HSE06 on r2SCAN geometries gives an O atom (bonded to 2 In and 1 Ga; 3.60 Å from the defect) at interstitial H (charge -1; as a hydroxyl; nearest metals In at 2.4 Å, Ga at 2.5 Å, Ga at 2.7 Å, In at 2.8 Å and In at 2.8 Å) in amorphous multicomponent oxide with In, Ga and Zn cations in a mole ratio of 1:4:1 (remark: such values missed their lab check; a learned potential made the glass; metals trap two of the electrons, and in HSE06 such forms are almost never as stable as charge +1; includes a lasting rearrangement of the glass) a quadrupole coupling C_Q of ¹⁷O of 7.03 MHz.
rev-vdW-DF2 predicts that an adlayer of AlCl on Al-terminated Ni2Al3(10-11) (1.21 nm² cell) (remark: lies above a mixture of thinner and denser layers in rev-vdW-DF2) has a work function (4.1 per nm²) of 5.40 eV.
r2SCAN+rVV10//rev-vdW-DF2 predicts that AlH3(N(CH3)3) adsorbed on Al/Cu-terminated θ-CuAl2(101) (remark: the same calculation in rev-vdW-DF2 missed its lab check on binding energies; a bond is so stretched that an adsorbate may be little more than its pieces) has a harmonic free energy of adsorption at 10 Pa (200 °C) of -0.09 eV, a harmonic free energy of adsorption at 10 Pa (300 °C) of 0.18 eV and a harmonic free energy of adsorption at 10 Pa (400 °C) of 0.44 eV.
HSE06-D3(BJ) on r2SCAN+rVV10 geometries gives one Cl2 molecule on free-standing monolayer h-BN with a 16-atom hole (four rings, fused as in pyrene) whose 10 rim atoms each carry one H (the relaxed defect's two sides differ, and one is called the upper) (remark: r2SCAN+rVV10 missed its lab check on the few such cases measured; the molecule can also react with the sheet) an adsorption energy (in its physisorption well on the way in from above, negative if bound) of -0.272 eV.
r2SCAN with semicore states predicts that a Ga atom (bonded to 4 O at 1.81 to 1.87 Å) in amorphous multicomponent oxide with In, Ga and Zn cations in a mole ratio of 1:2:1 (pristine, quenched model 5) (remark: such values missed their lab check; a learned potential made the glass) has a quadrupole coupling C_Q of ⁷¹Ga of 18.9 MHz.
PBEsol on r2SCAN+rVV10 geometries predicts that a suspended 6-cation-layer-thick TiO<sub>2</sub> membrane cut parallel to the (101) plane of anatase (I41/amd) (2x1 cell, bare film, Y-doped at 2 Ti sites with 1 O vacancy, cell area 39 Å², dopants in the 2nd cation layer) (remark: not checked against measurements) has a solution energy (taking up bixbyite Y2O3 and giving off rutile TiO2) of 0.843 eV per Y and a change on doping in the vacuum-level step (face near the dopants minus far face) of -0.43 eV.
ωB97M-V//r2SCAN+rVV10 gives CF<sub>2</sub>* on m-ZrO<sub>2</sub>(001) fluorinated with 7.5 bridging F per nm² (adsorbed without dissociation, 0.93/nm²) (remark: not checked against measurements) an adsorption energy (negative if bound) of -1.21 eV.
LAK on r2SCAN geometries gives a Ga atom (bonded to 5 O; 2.93 Å from the defect) at interstitial H (charge +1; as a hydroxyl; nearest metals In at 2.4 Å, In at 2.4 Å, In at 2.7 Å, Ga at 2.7 Å and Ga at 2.9 Å) in amorphous In-Ga oxide (In:Ga = 2:1) (remark: such values missed their lab check; a learned potential made the glass) a quadrupole coupling C_Q of ⁷¹Ga of -10.6 MHz.